Simulation summary

PBEsol gives rubidium aluminate in Pna21, orthorhombic a computed bandgap of 3.61 eV.

rev-vdW-DF2 predicts that GeS4Sn in I41/a, tetragonal has a me* of 0.18 m_0.

PBE predicts that GaInPSb in P3m1, trigonal has an average DOS within approximately ±0.2 eV of the Fermi level of 0.152 states/eV per atom.

revPBE gives the (010) surface plane of PtSi2Ti in Pmn21, orthorhombic (d_slab = 11.2 Å) an average DOS within approximately ±0.2 eV of the Fermi level of 0.742 states/eV per atom.

PBEsol gives copper substituting for nickel (next to 4 Ga and 8 Ni) in GaNi6Si in P4/mmm, tetragonal (sublattice concentration 1/24) a total magnetic moment per cell of 1.577 μ_B and a maximum local spin moment of 0.093 μ_B.

LDA gives CN5Ti6 in P-1, triclinic an average DOS within approximately ±0.4 eV of the Fermi level of 0.386 states/eV per atom.

MACE-MPA-0 (machine-learned potential) predicts that yttrium monochloride in R-3m, rhombohedral (remark: doubtful: it includes the strain energy of another functional's geometry) has a formation energy of -1.60 eV/atom.

PBE gives the (10-10) surface of PdNiBi2 in P-3m1 (7.4 Å film) a WF of 4.29 eV.